LAK on r²SCAN geometries predicts that 3C-SiC (space group F-43m) doped with 1.5×10²¹ cm⁻³ Sn occupying 3.12% of the C sites (neutral dopants in a periodic supercell, undoped r2SCAN lattice parameters, without SOC) (remark: not checked against measurements; the valence band edge is ill-defined) has a calculated mean energy of the second-lowest impurity band in the gap (above the valence band edge) of 0.91 eV, a calculated bottom of the second-lowest impurity band in the gap (above the valence band edge) of 0.78 eV, a calculated top of the second-lowest impurity band in the gap (above the valence band edge) of 1.10 eV, a filling of the second-lowest impurity band in the gap of 100 %, a share on Sn of the second-lowest impurity band in the gap of 33 % and a share on Sn's neighbors of the second-lowest impurity band in the gap of 20 %. LAK on r²SCAN geometries gives 4H-SiC:Sn (P63mc, [Sn] = 1.3×10²¹ cm⁻³, 2.78% of C sites) (r2SCAN cell dimensions of the dopant-free crystal, periodic neutral dopants, h site 4-fold coordinated by Si, local point group 3m, spin-orbit effects excluded) (remark: not checked against measurements; another form is close in energy, and other methods may prefer it; the valence band edge is ill-defined) a calculated mean energy of the second-lowest impurity band in the gap (above the valence band edge) of 0.76 eV, a calculated bottom of the second-lowest impurity band in the gap (above the valence band edge) of 0.56 eV, a calculated top of the second-lowest impurity band in the gap (above the valence band edge) of 1.42 eV, a filling of the second-lowest impurity band in the gap of 100 %, a share on Sn of the second-lowest impurity band in the gap of 34 % and a share on Sn's neighbors of the second-lowest impurity band in the gap of 21 %. TASK on r²SCAN geometries gives β-Ga₂O₃:Se (C2/m) with [Se] = 1.6×10²¹ cm⁻³ (2.78% of the O sites) (periodic array of neutral dopants, site beside 3 Ga (1 of them tetrahedral), at the undoped r2SCAN lattice, no spin-orbit coupling) (remark: not checked against measurements) a calculated mean energy of the second-lowest impurity band in the gap (above the valence band edge) of 0.88 eV, a calculated bottom of the second-lowest impurity band in the gap (above the valence band edge) of 0.70 eV, a calculated top of the second-lowest impurity band in the gap (above the valence band edge) of 0.98 eV, a filling of the second-lowest impurity band in the gap of 100 %, a share on Se of the second-lowest impurity band in the gap of 37 % and a share on Se's neighbors of the second-lowest impurity band in the gap of 8 %. LAK on r²SCAN geometries predicts that 3C-SiC:Ge (F-43m, 1.56% of C sites, [Ge] = 7.6×10²⁰ cm⁻³) (neutral dopants in a periodic supercell, undoped r2SCAN lattice parameters, without SOC) (remark: not checked against measurements; the valence band edge is ill-defined) has a calculated mean energy of the second-lowest impurity band in the gap (above the valence band edge) of 0.38 eV, a calculated bottom of the second-lowest impurity band in the gap (above the valence band edge) of 0.21 eV, a calculated top of the second-lowest impurity band in the gap (above the valence band edge) of 0.51 eV, a filling of the second-lowest impurity band in the gap of 100 %, a share on Ge of the second-lowest impurity band in the gap of 24 % and a share on Ge's neighbors of the second-lowest impurity band in the gap of 17 %. HSE06 on r²SCAN geometries gives tetragonal SnO₂ (P42/mnm) with 2.08% of the O atoms replaced by S (1.1×10²¹ cm⁻³) (periodic array of neutral dopants, at the undoped r2SCAN lattice, site symmetry m, no spin-orbit coupling) (remark: not checked against measurements; another form is close in energy, and other methods may prefer it) a calculated mean energy of the second-lowest impurity band in the gap (above the valence band edge) of 0.66 eV, a calculated bottom of the second-lowest impurity band in the gap (above the valence band edge) of 0.63 eV, a calculated top of the second-lowest impurity band in the gap (above the valence band edge) of 0.68 eV, a filling of the second-lowest impurity band in the gap of 100 %, a share on S of the second-lowest impurity band in the gap of 50 % and a share on S's neighbors of the second-lowest impurity band in the gap of 3 %. TASK on r²SCAN geometries predicts that 4H-SiC (P63mc) with As on 6.25% of the C sites (3.0×10²¹ cm⁻³) (periodic array of neutral dopants, site beside 4 Si (hexagonal), at the undoped r2SCAN lattice, site symmetry 3m, no spin-orbit coupling) (remark: not checked against measurements; another form is close in energy, and other methods may prefer it; its carriers are neither clearly free nor bound; the valence band edge is ill-defined) has a calculated mean energy of the second-lowest impurity band in the gap (above the valence band edge) of 2.33 eV, a calculated bottom of the second-lowest impurity band in the gap (above the valence band edge) of 1.19 eV, a calculated top of the second-lowest impurity band in the gap (above the valence band edge) of 2.92 eV, a filling of the second-lowest impurity band in the gap of 50 %, a share on As of the second-lowest impurity band in the gap of 9 % and a share on As's neighbors of the second-lowest impurity band in the gap of 32 %. HSE06 on r²SCAN geometries gives SnO2 (P42/mnm) with S on 3.12% of the O sites (1.7×10²¹ cm⁻³) (periodic array of neutral dopants, at the undoped r2SCAN lattice, site symmetry m, no spin-orbit coupling) (remark: not checked against measurements; another form is close in energy, and other methods may prefer it) a calculated mean energy of the second-lowest impurity band in the gap (above the valence band edge) of 0.76 eV, a calculated bottom of the second-lowest impurity band in the gap (above the valence band edge) of 0.72 eV, a calculated top of the second-lowest impurity band in the gap (above the valence band edge) of 0.79 eV, a filling of the second-lowest impurity band in the gap of 100 %, a share on S of the second-lowest impurity band in the gap of 51 % and a share on S's neighbors of the second-lowest impurity band in the gap of 4 %.